When the reaction F* + SiF3* → SiF4 (ligand's removal by a reducing agent's fragment; following SiF4 → SiF3* + F*; the grafted Si is bonded to two Cu of the surface) on bare Cu(111) (0.88 nm² cell) is calculated with RPBE//r2SCAN+rVV10 (remark: not checked against measurements), the reaction energy to the separated products is -1.56 eV and the ΔE<sub>rxn</sub> (adsorbed products, before desorption) is 0.10 eV.
When conversion of surface-bound cyclo[C(CHCHO)CHCHCHCH] to cyclo[C(CHCO)CHCHCHCH] by O adatoms, with OH* as co-product, on Rh(100) is calculated with RPBE//rev-vdW-DF2 (remark: not checked against measurements), the reaction energy with each species adsorbed separately is -0.09 eV.
We ran optB88-vdW//rev-vdW-DF2 on the elementary step BH<sub>3</sub>* → BH<sub>2</sub>* + H* on I-covered Mo(110) with 6.2 preadsorbed I atoms per nm² (1.12 nm² cell) (remark: not checked against measurements) and found that its reaction energy with each species adsorbed separately is -0.32 eV.
We ran r2SCAN+rVV10 on the reaction O-H* + O-Ta(NMe2)4* → (O)2Ta(NMe2)3* + HNMe2 (later ligand exchange; following O-H* + Ta(NMe2)5 → O-Ta(NMe2)4* + HNMe2; the grafted Ta is bonded to two O of the surface) on hydroxylated m-ZrO<sub>2</sub>(001) surface with 7.5 nm⁻² of bridging OH (1.07 nm² cell) (remark: not checked against measurements; other bonds change too) and found that its reaction energy to the separated products is 0.24 eV and its desorption energy E<sub>des</sub> of the gaseous product is 0.65 eV.
When the reaction Al(N(CH3)2)(acac)* → Al(N(CH3)2)* + acac* on Al-terminated NiAl(100) (acac: acetylacetonate) is calculated with r2SCAN+rVV10//rev-vdW-DF2 (remark: this method puts whole depositions too far uphill), the reaction energy with each species adsorbed separately is 0.15 eV.
We ran RPBE//rev-vdW-DF2 on the reaction HCN* → CH* + N* on Al-terminated D023-ZrAl3(110) (remark: not checked against measurements) and found that its reaction energy with each species adsorbed separately is -0.76 eV.
We ran r2SCAN+rVV10//rev-vdW-DF2 on the reaction Al(C2H5)2(hfac)* → Al(C2H5)(hfac)* + C2H5* on Al/Cu-terminated η2-CuAl(001) (axes b < c < a) (hfac: hexafluoroacetylacetonate) (remark: this method puts whole depositions too far uphill) and found that its reaction energy with each species adsorbed separately is -0.69 eV.
We ran optB88-vdW//rev-vdW-DF2 on the dissociation of adsorbed SiH<sub>2</sub>I<sub>2</sub> into adsorbed SiHI<sub>2</sub> and adsorbed H on the Si-terminated (011) surface of PtSi (b < a < c setting) precovered with 15.8 Si per nm² (1.58 nm² cell) (remark: not checked against measurements; the surface itself rearranges; the layer rearranges into a lower form than its reference; an adsorbed state may be short-lived; the search may have missed a lower arrangement of the layer) and found that its reaction energy with each species adsorbed separately is -1.44 eV.
When the reaction AlHCl2* → AlCl2* + H* on Al-terminated Ni2Al3(10-11) is calculated with r2SCAN+rVV10//rev-vdW-DF2 (remark: this method puts whole depositions too far uphill), the reaction energy with each species adsorbed separately is 0.29 eV.
When the NbSi<sub>2</sub>(10-12) surface reaction SiH<sub>2</sub>I<sub>2</sub>* → SiHI<sub>2</sub>* + H* (Si-terminated slab, 13.7 at./nm² of preadsorbed Si) (1.53 nm² cell) is calculated with optB88-vdW//rev-vdW-DF2 (remark: not checked against measurements; the layer has a lower arrangement that the search missed), the reaction energy with each species adsorbed separately is -0.93 eV.
When the reaction Ta-N + H2 → Ta-H + H-N of one molecule with one Ta-N bond in Ta<sub>3</sub>N<sub>5</sub> (amorphous) (at one 2.18 Å bond picked as typical, with the attacked Ta bonded to 6 N, and the leaving N to 3 Ta at angles of 92° and 95° to the bond) is calculated with r2SCAN+rVV10 (remark: this method missed its lab check on reaction energies; a learned potential made the glass; other bonds change too; the search is unsure in glasses with a metal; the attacked bond doesn't fully break), the product-state energy with the free molecule plus empty glass as the zero of energy (negative = more stable) is 0.57 eV.
We ran HSE06-D3(BJ)//r2SCAN+rVV10 with a CCSD(T) cluster correction on the reaction O-H* + SiH2(NMe2)2 → O-SiH2(NMe2)* + HNMe2 (first ligand exchange) on (101) surface of α-cristobalite SiO<sub>2</sub> with 4.9 Q³ silanols per nm² (1.63 nm² cell) (remark: not checked against measurements; other bonds change too) and found that its ΔE from infinitely separated reactants to infinitely separated products is -0.99 eV, its ΔE (separated reactants → adsorbed products, before desorption) is -1.73 eV and its desorption energy E<sub>des</sub> of the gaseous product is 0.74 eV.
When CHCHCHCHCHO(ads) → CHCHCHCHCO(ads) + H(ads) on the Pt(111) surface is calculated with optB88-vdW//rev-vdW-DF2 (remark: not checked against measurements), the reaction energy with each species adsorbed separately is -0.39 eV.
We ran rev-vdW-DF2//r2SCAN+rVV10 on the etch step (*NH)(*O)SiF2 + HF(g) + HF(g) → (*NH)SiF3 + *OH + HF(g) (HF breaking the Si-O back bond, with a second HF as the proton's relay; once the site has reacted with 1 HF) on a-Si<sub>2</sub>N<sub>2</sub>O (1.7 NH<sub>2</sub> nm⁻², 3.4 OH nm⁻², 3.4 NH nm⁻²) (at the Si that starts bonded to F at 1.58, F at 1.60, O at 1.62 and N at 1.68 Å, whose 1.62 Å bond breaks, 1.18 nm² cell) (remark: not checked against measurements; its edge-sharing tetrahedra may be unusually reactive; one patch of a glass that a learned potential made; one site of one small amorphous model; the surface is metastable, as it has a lower form) and found that its relative energy of the separated products (separated reactants = 0) is -0.42 eV and its energy of the adsorbed products relative to the separated reactants is -1.07 eV.
We ran r2SCAN+rVV10 on the reaction Zr-O + NH3 → Zr-NH2 + H-O of one molecule with one Zr-O bond in Zr<sub>2</sub>Al<sub>2</sub>O<sub>7</sub> (amorphous) (at one 2.17 Å bond picked as typical, with the attacked Zr bonded to 7 O, and the leaving O to 1 Al and 2 Zr at angles of 97° and 107° to the bond) (remark: this method missed its lab check on reaction energies; a learned potential made the glass; other bonds change too; the search is unsure in glasses with a metal; the attacked bond doesn't fully break) and found that its product-state energy with the free molecule plus empty glass as the zero of energy (negative = more stable) is 2.52 eV.
We ran r2SCAN+rVV10//rev-vdW-DF2 on the surface reaction Al(C2H5)3F* + RuF4* ⟶ Al(C2H5)2F* + Ru(C2H5)F4* on the Al/Ru-terminated RuAl(110) slab (remark: this method puts whole depositions too far uphill; a bond is so stretched that an adsorbate may be little more than its pieces; the energy of spin polarization is rev-vdW-DF2's; the slab's lower magnetic state isn't used) and found that its reaction energy with each species adsorbed separately is -0.21 eV.